DFT results

Within rev-vdW-DF2, H occupying a subsurface interstitial site under the tetragonal MoSi<sub>2</sub>(110) surface with mixed Mo/Si termination (1.9 H nm⁻², minimum-energy site for 2.15 Å ≤ depth ≤ 4.3 Å) is found to have a H vibrational frequency (lowest of three modes, frozen lattice) of 876 1/cm, a wavenumber ν̃ of the second highest of three localised hydrogen vibrations in a static lattice of 1138 1/cm and a wavenumber ν̃ of the highest of three localised hydrogen vibrations in a static lattice of 1323 1/cm.